We ran r2SCAN on K3LaAs2 in Ibam and found that its density is 2.80 g/cm³, its energy above competing phases is 72 meV/atom and its cohesive energy is 2.89 eV/atom.
We ran r2SCAN on C2TiW(10-12) in #194 and found that its work function is 4.91 eV.
When AlGa4La2LuO12 in #73 is calculated with r2SCAN, the bulk modulus is 167 GPa.
When AsCd7GdSe8Te7Zn8 in #160 is calculated with r2SCANh, the largest atomic moment is 7.03 μB and the magnetisation is 0.09 T.